Formula & Space group & Case & Method & Remark & Result \\
\hline
ZnAlAsSe & R3m & - & r2SCAN & - & mean electron effective mass 0.15 electron masses \\
RbCeTiSe4 & P2_1/m & - & r2SCAN+rVV10 & - & band centre from the valence band top (filled shells, Ti 3d) -2.58 eV; electrons per atom (filled shells, Se 4p) 4.6; band centre from the valence band top (filled shells, Se 4p) -2.47 eV \\
K2Cr2AsSe6 & C2/m & - & r2SCAN+rVV10 & - & site moments (Cr) 2.81 μB \\
Ba4IrAg & C2/c & - & r2SCAN & - & shear modulus 6.3 GPa; Young's modulus 16.4 GPa; Poisson ratio 0.31; density 5.47 g/cm³; hydrostatic bulk modulus 13.3 GPa; universal anisotropy index 4.5 \\
CsOsC3O3Cl3 & P2_1/c & - & r2SCAN & - & hole mass (along a) 19 m_e; hole mass (along b) 26 m_e; hole mass (along c) 38 m_e \\
SrLa7Cu3ZnO16 & P1 & - & HSE06 & - & sizes of the largest moments within atomic spheres (Cu) 0.69 μB \\
RhPdPtCu & P4mm & - & r2SCAN & - & mean interband ε2 from 800 to 2500 nm 65 \\
Cs2OsO2Br4 & I4/mmm & - & HSE06 & - & theoretical band gap 2.81 eV \\
ordered Sr0.75Ca0.25Au & Im-3m & - & r2SCAN & - & reflectance (450 nm) 24 %; reflectance (550 nm) 42 %; reflectance (633 nm) 59 %; reflectance (650 nm) 60 % \\
ScPt2In & P63/mmc & - & r2SCAN & - & shear modulus 28.8 GPa; Young's modulus 81.2 GPa; Poisson ratio 0.41; density 12.3 g/cm³; hydrostatic bulk modulus 149 GPa; universal anisotropy index 2.8 \\
Ba8Sb3AsBr4 & R-3m & - & r2SCAN+rVV10 & - & mean Bader basin volume (Ba) 31.1 Å³; mean Bader basin volume (Sb) 57.8 Å³; mean Bader basin volume (As) 49.9 Å³; mean Bader basin volume (Br) 45.0 Å³ \\
Pt2AgSn & P4/mmm & - & r2SCAN & - & colour CIELAB (L*) 77; colour CIELAB (a*) 3; colour CIELAB (b*) 2; colour CIELAB (C*) 4 \\
ScCr2B6 & P6/mmm & - & r2SCAN & - & colour CIELAB (L*) 76; colour CIELAB (a*) -2; colour CIELAB (b*) 3; colour CIELAB (C*) 3 \\
ScZn2 & P6_3/mmc & - & r2SCAN & - & electrons per atom (filled shells, Sc 3d) 2.2; band centre from the Fermi level (filled shells, Sc 3d) -1.56 eV; electrons per atom (filled shells, Zn 3d) 10; band centre from the Fermi level (filled shells, Zn 3d) -7.47 eV \\
α-NaFeO2-type KCeS2 & - & - & r2SCAN+rVV10 & - & field gradient Vzz (K) -1.24 ×10²¹ V/m²; field gradient's asymmetry (K) 0.00; quadrupole coupling size (K) 1.80 MHz; highest NQR line (K) 0.901 MHz; field gradient Vzz (S) 0.31 ×10²¹ V/m²; field gradient's asymmetry (S) 0.00 \\
BaEuMgSb2 & Cmc2_1 & - & r2SCAN+rVV10 & - & band centre from the Fermi level (filled shells, Sb 5s) -9.26 eV; electrons per atom (filled shells, Sb 5p) 4.5; band centre from the Fermi level (filled shells, Sb 5p) -2.35 eV \\
CsMo(SO4)2 & P-3 & - & r2SCAN+U & - & shear modulus 18.8 GPa; Young's modulus 45.9 GPa; Poisson ratio 0.22; density 3.66 g/cm³; hydrostatic bulk modulus 26.5 GPa; universal anisotropy index 0.54 \\
K2Be3Se4 & P2/c & - & HSE06 & - & theoretical least direct gap 4.01 eV; theoretical band gap with spin-orbit coupling 3.87 eV \\
Y2IrAl4Ge2 & I4/mmm & - & r2SCAN & - & nearest neighbours (Ir–Al) 2.49 Å; nearest neighbours (Al–Ge) 2.81 Å; nearest neighbours (Y–Ge) 2.97 Å \\
In3SnSe4 & I4/mmm & - & r2SCAN+rVV10 & - & unscreened plasma energy of free electrons 4.83 eV; least unscreened plasma energy over polarisations 4.61 eV; lowest plasmon 7.25 eV; sunlight absorbed by an opaque piece 48 %; daylight through a 10 nm film 45 %; width of hyperbolic range 0.00 eV \\
Zr3VSe6 & R-3 & - & r2SCAN & - & log moment slope with log volume 0.76; hydrostatic bulk modulus 57.9 GPa \\
Cs3Y3PuS8 & R-3m & - & r2SCAN+rVV10 & - & electrons per atom (filled shells, Cs 5p) 6.0; band centre from the valence band top (filled shells, Cs 5p) -8.08 eV; electrons per atom (filled shells, Y 4d) 1.7; electrons per atom (filled shells, Pu 6d) 2.4; electrons per atom (filled shells, Pu 5f) 5.0; band centre from the valence band top (filled shells, Pu 5f) -1.17 eV \\
Zr6RhAl2 & P-62m & - & r2SCAN & metallic, and in good metals electrons carry most of the heat & bulk over shear modulus 1.97; longitudinal sound speed 5.46 km/s; transverse sound speed 3.00 km/s; mean sound speed 3.35 km/s; Debye temperature 363 K; minimum lattice thermal conductivity 0.85 W/(m K) \\
Sc2Pt4GaSn & Amm2 & tin-119 Mössbauer spectra & r2SCAN & - & isomer shift against CaSnO3 or SnO2 (Sn) 1.60 mm/s; quadrupole splitting (Sn) -1.20 mm/s; field gradient Vzz (Sn) 14.4 ×10²¹ V/m²; field gradient's asymmetry (Sn) 0.22 \\